{"formula": "Zr2Ti2PdAu", "sg": "I-4m2", "xc": "WC", "remark": "doubtful: it includes the strain energy of another functional's geometry", "mixing enthalpy with respect to P4/mmm Zr4PdAu and P4/mmm Ti4PdAu [meV/atom]": 38.16}